Simulation summary

PBEsol+DMFT run on rhombohedral BaMnO₈S₂ in R3̄, no. 148, neutral O vacancy (V_O) (3-fold site), 36-atom cell finished: maximum dynamically screened moment of a d shell in the paramagnetic state = 4.869 μB, largest instantaneous d-electron local moment = 4.883 μB
PBEsol+DMFT run on tetragonal LaPdMnGe₂ (lanthanum palladium manganese germanide) in I4̄m2, no. 119, neutral Mn vacancy (V_Mn), 25-atom cell finished: maximum dynamically screened moment of a d shell in the paramagnetic state = 3.339 μB, largest instantaneous d-electron local moment = 3.536 μB
PBEsol+DMFT run on rhombohedral AlCr₃MnSe₈Zn in R3m, no. 160 finished: maximum dynamically screened moment of a d shell in the paramagnetic state = 4.758 μB, largest instantaneous d-electron local moment = 4.785 μB
PBEsol+DMFT run on tetragonal B₂Fe₅Si in I4/mcm, no. 140, Al on the B site (Al_B), 1 in 8 finished: maximum dynamically screened moment of a d shell in the paramagnetic state = 1.254 μB, largest instantaneous d-electron local moment = 2.075 μB
PBEsol+DMFT run on CoPtAl2 in P4/mmm finished: maximum dynamically screened moment of a d shell in the paramagnetic state = 0.199 μB, largest instantaneous d-electron local moment = 1.355 μB, mass enhancement m*/m = 1.323
PBEsol+DMFT run on wolframite-type FeMoO4 in P2/c, (001) surface, 7.3 Å film finished: maximum dynamically screened moment of a d shell in the paramagnetic state = 3.762 μB, largest instantaneous d-electron local moment = 3.799 μB
PBEsol+DMFT run on tetragonal Rh₄Ag₅ intermetallic in I4/mmm, no. 139 finished: maximum dynamically screened moment of a d shell in the paramagnetic state = 0.311 μB, largest instantaneous d-electron local moment = 1.265 μB, mass enhancement m*/m = 1.400
PBEsol+DMFT run on cubic MgFeRhPt intermetallic in F4̄3m, no. 216 finished: maximum dynamically screened moment of a d shell in the paramagnetic state = 2.938 μB, largest instantaneous d-electron local moment = 3.061 μB
PBEsol+DMFT run on FeAl in Pm-3m finished: maximum dynamically screened moment of a d shell in the paramagnetic state = 0.562 μB, largest instantaneous d-electron local moment = 1.725 μB
PBEsol+DMFT run on orthorhombic Ni₂In₃Bi intermetallic in Fmm2, no. 42 finished: maximum dynamically screened moment of a d shell in the paramagnetic state = 0.069 μB, largest instantaneous d-electron local moment = 0.969 μB, mass enhancement m*/m = 1.202
PBEsol+DMFT run on monoclinic LiLa₂RuO₆ (lithium lanthanum ruthenium oxide) in P2₁/c, no. 14 (remark: not the ground state) finished: maximum dynamically screened moment of a d shell in the paramagnetic state = 2.320 μB, largest instantaneous d-electron local moment = 2.644 μB
PBEsol+DMFT run on Ge3N4 in P31c, Cr substituting for Ge (site 2 of 2), 1 in 12 finished: maximum dynamically screened moment of a d shell in the paramagnetic state = 1.932 μB, largest instantaneous d-electron local moment = 2.344 μB
PBEsol+DMFT run on FeCo3Pt in P21/m, (010) surface, 3.6 Å film finished: maximum dynamically screened moment of a d shell in the paramagnetic state = 2.882 μB, largest instantaneous d-electron local moment = 2.999 μB
PBEsol+DMFT run on tetragonal MnAu₅Cu intermetallic in P4/mmm, no. 123, neutral antisite Cu on the Au sublattice (Cu_Au) (11-fold site), 28-atom cell finished: maximum dynamically screened moment of a d shell in the paramagnetic state = 4.004 μB, largest instantaneous d-electron local moment = 4.074 μB
PBEsol+DMFT run on orthorhombic N₂NbOY in Pmc2₁, no. 26 finished: maximum dynamically screened moment of a d shell in the paramagnetic state = 0.025 μB, largest instantaneous d-electron local moment = 1.482 μB
PBEsol+DMFT run on tetragonal Tl₂CrFeF₆ (thallium chromium iron fluoride) in I4/mmm, no. 139, neutral interstitial F (Fᵢ), 30-atom cell finished: maximum dynamically screened moment of a d shell in the paramagnetic state = 3.918 μB, largest instantaneous d-electron local moment = 3.950 μB